Simulation summary

1. Ti₂PtSe₆ in P3̄1m: vdW-DF2 incompressibility 28 GPa
2. Y₂CrPt₃Si₄ in P4̄m2, neutral platinum-on-silicon antisite (site 1 of 3), 30-atom supercell, referenced to the pure elements: r2SCAN formation enthalpy 0.91 eV
3. Ti₄Nb₂CN₅(100) surface in C2/m, thickness t = 4.5 Å: r2SCAN (remark: doubtful) density of electronic states g(E) within roughly 0.2 eV on either side of the Fermi level 0.476 states/eV per atom
4. NaBa₃Ru₂O₉ in P3̄m1, neutral sodium-on-barium antisite (site 1 of 2), 30-atom supercell, referenced to the pure elements: PBEsol formation enthalpy 3.97 eV
5. La₃In₃Ga in P1̄, neutral missing lanthanum atom (8-fold site), 28-atom supercell: PBEsol density of electronic states g(E) within roughly 0.4 eV on either side of the Fermi level 0.889 states/eV per atom
6. Na2AuCoO4 in Amm2, (010) surface, 3.6 Å film: PBEsol (remark: not the ground state) maximum atom-resolved spin moment 1.453 μB
7. MnFeCo₄Ni₈ in Cm: r2SCAN calculated density 8.905 g/cm3, ⟨dNN⟩ 2.470 Å, lattice parameter a 28.54 Å, lattice parameter b 2.483 Å, lattice parameter c 4.301 Å, angle β between the conventional lattice vectors a and c 92.83 deg
8. PtPd₅(100) surface in C2/m, thickness t = 6.7 Å: optPBE-vdW density of electronic states g(E) within roughly 0.2 eV on either side of the Fermi level 2.393 states/eV per atom
9. Sr₂CdO₃(101̄0) surface in P3̄m1, thickness t = 9.2 Å: PBEsol CBM depth below vacuum 2.57 eV
10. La₂Cu₂P₃ in P1̄, neutral missing copper atom (5-fold site), 28-atom supercell: r2SCAN average outward displacement of the defect's nearest neighbors 0.063 Å, largest displacement magnitude among host-lattice atoms 0.164 Å
11. SnCoGe(110) surface in F4̄3m, thickness t = 14.5 Å: LDA work function Φ 4.79 eV
12. Sc6InN7 in I4/mmm: LDA (remark: doubtful: it includes the strain energy of another functional's geometry) ΔEf -1.99 eV/atom
13. ordered Ta₀.₅Nb₀.₅C in P3̄m1, oxygen at the carbon position (next to 4 Nb and 1 Ta), 25% O-doped: r2SCAN density of electronic states g(E) within roughly 0.4 eV on either side of the Fermi level 0.490 states/eV per atom
14. Ti3Zn2O in P4132, Al substituting for Zn, 1 in 8: LDA (remark: doubtful: it includes the strain energy of another functional's geometry) ΔE_sub -0.43 eV
15. zircon-type lutetium orthovanadate in I4₁/amd, phosphorus at the oxygen position, 12.5% P-doped: mBEEF net spin magnetic moment per cell 1 μB, maximum atom-resolved spin moment 0.357 μB
16. Sc₄RuCo(100) surface in I422, thickness t = 15.6 Å: r2SCAN surface energy per unit area 1.29 J m⁻²
17. MnCr₂O₈ in P3̄: rVV10 min. optical phonon freq. at Γ (imag. as negative) 73.93 cm⁻¹
18. Tl3TiOF5 in P1, Nb substituting for Ti, 1 in 4: PBE0 calculated widest band gap in the vicinity of the Fermi level 3.106 eV, calculated energy gap between occupied and unoccupied states 2.236 eV, net spin magnetic moment per cell 1 μB, maximum atom-resolved spin moment 0.496 μB
19. CoNi₂Cu(112̄0) surface in R3̄m, thickness t = 4.9 Å: r2SCAN+rVV10 magnetic moment 0.85 Bohr magnetons per atom
20. Ag5In3 in Cmmm, Cd substituting for In (next to 8 Ag and 4 In), 1 in 12: r2SCAN lattice parameter a 8.176 Å, lattice parameter b 8.617 Å, lattice parameter c 4.347 Å, average distance from the dopant site to its 12 nearest neighbors 3.010 Å, volume change per atom -0.623 %
21. BaMgBiH(100) surface in P4/nmm, thickness t = 4.7 Å: HSE06 ionisation energy 3.35 eV
22. Zn2SiO4 in R-3: SevenNet-0 (machine-learned potential) ΔEf -2.09 eV/atom [measured: formation enthalpy -1636.5 kJ/mol (willemite, 298 K)]
23. La2Cu2SO3 in R-3m: HSE06 median energy of optical excitations 7.303 eV
24. Ni3B in I-42m: HSE06 calculated band-gap energy 0.00 eV [measured: Ni3B (Pnma): band gap 0 eV (a metal, no gap)]